## monoclinic hafnium(IV) oxide [P21/c, monoclinic], F dopant on an O site, on the O site with 3 Hf neighbours at a mean 2.08 Å, net spin 1 μB at charge 0 and 0 μB at charge -1
DD-r2SCAN results
remark: a lower electronic state was found; the host also self-traps holes; such values missed their lab check
emission width at 0 K (hole capture at charge -1): 0.49 eV

## quartz (silicon(IV) oxide) [P3221, trigonal], Ga dopant on a Si site, net spin 1 μB at charge 0 and 0 μB at charge -1
DFT-HSE06 results
remark: such values missed their lab check
emission width at 0 K (electron capture at charge 0): 0.72 eV

## zincblende Si0.5Ge0.5, W dopant on a Si site, an ordered alloy, net spin 2 μB at charge 0 and 1 μB at charge -1
DD-r2SCAN results
remark: the same atoms are lower as another defect; the spin is unsure; such values missed their lab check
emission width at 0 K (hole capture at charge -1): 0.08 eV

## 4H-carborundum [P63mc, hexagonal], Mo at an interstitial site, net spin 3 μB at charge +3 and 2 μB at charge +2
DFT-HSE06 results
remark: the spin is unsure; such values missed their lab check
emission width at 0 K (electron capture at charge +3): 0.35 eV

## elemental silicon-I, C-vacancy complex, net spin 1 μB at charge -1 and 0 μB at charge -2
DFT-r2SCAN results
remark: the spin is unsure; one charge would lose its carrier to a band; such values missed their lab check
emission width at 0 K (hole capture at charge -2): 0.04 eV

## InGaZnO4 (indium gallium zinc oxide) [P2/m, monoclinic], complex of a Sn dopant on an In site and a vacancy on the O sublattice, with its cations ordered, on the In site with 6 O neighbours at a mean 2.19 Å and the O site with 3 In + 1 Zn neighbours at a mean 2.12 Å, net spin 1 μB at charge +2 and 0 μB at charge +1
DFT-HSE06 results
remark: one charge is never the lowest (negative U); the pair isn't bound at some charges; such values missed their lab check
emission width at 0 K (hole capture at charge +1): 0.43 eV

## alpha-Al2O3 [R-3c], S on O's site, net spin 1 μB at charge +5 and 0 μB at charge +4
DFT-r2SCAN results
remark: it has rearranged away from the named sites; an unsure charge correction; such values missed their lab check
emission width at 0 K (electron capture at charge +5): 0.62 eV

## beta-Ga2O3 [C2/m], vacancy of Ga, on the Ga site with 4 O neighbours at a mean 1.84 Å, net spin 2 μB at charge +1 and 1 μB at charge 0
DD-r2SCAN results
remark: the same atoms are lower as another defect; one charge is never the lowest (negative U); the host also self-traps holes; such values missed their lab check
emission width at 0 K (hole capture at charge 0): 0.55 eV

## bixbyite In2O3 [Ia-3], vacancy of O, net spin 0 μB at charge +2 and 1 μB at charge +1
DFT-r2SCAN results
remark: one charge would lose its carrier to a band; the host also self-traps holes; such values missed their lab check
emission width at 0 K (hole capture at charge +1): 0.36 eV

## beta-trisilicon tetranitride, complex of a Ge dopant on a Si site and a vacancy on the N sublattice, on the N site with 3 Si neighbours at a mean 1.74 Å, net spin 0 μB at charge +1 and 1 μB at charge 0, in a metastable form at charge 0
DFT-r2SCAN results
remark: such values missed their lab check
emission width at 0 K (electron capture at charge +1): 0.51 eV
emission width at 0 K (hole capture at charge 0): 0.51 eV

## alpha-gallium mononitride, complex of a Sn dopant on a Ga site and a vacancy on the Ga sublattice, net spin 1 μB at charge -1 and 0 μB at charge -2
DD-r2SCAN results
remark: such values missed their lab check
emission width at 0 K (electron capture at charge -1): 0.44 eV
emission width at 0 K (hole capture at charge -2): 0.39 eV

## ordered Hf0.5Zr0.5O2 [Pc, monoclinic], H at an interstitial site, net spin 0 μB at charge +1 and 1 μB at charge 0
DFT-r2SCAN results
remark: one charge is never the lowest (negative U); the host also self-traps holes; such values missed their lab check
emission width at 0 K (hole capture at charge 0): 0.65 eV

## HfSiO4 [I41/amd], vacancy of O, net spin 0 μB at charge -2 and 1 μB at charge -3
DFT-HSE06 results
remark: the spin is unsure; such values missed their lab check
emission width at 0 K (hole capture at charge -3): 0.55 eV

## wurtzite aluminium nitride, Zn dopant on an Al site, net spin 2 μB at charge +1 and 1 μB at charge 0
DD-r2SCAN results
remark: such values missed their lab check
emission width at 0 K (electron capture at charge +1): 0.49 eV

## cubic diamond (carbon), substitutional Hg, net spin 1 μB at charge -1 and 0 μB at charge -2
DFT-r2SCAN results
remark: such values missed their lab check
emission width at 0 K (electron capture at charge -1): 0.14 eV